Crystal & System & Method & Remark & NQCC C_Q for Ga-71 [MHz] \\
\hline
a-InGaZnO$_{4}$ at a low density of 5.24 g/cm³ & Ga atom (bonded to 4 O at 1.82 to 1.87 Å), melt-quench model no. 1, without defects & LAK on r2SCAN geometries & such values missed their lab check; a learned potential made the glass & 12.7 \\